{"compound": "GePb2C2Sn", "space_group": "P3m1, #156", "method": "DFT-LDA", "mass per unit volume [g/cm^3]": 8.515, "average nearest-neighbor distance [angstrom]": 2.289, "unit-cell parameter a [angstrom]": 3.507, "c lattice constant [angstrom]": 11.53, "mean first-shell distance ⟨R⟩ for the Pb site [angstrom]": 2.239}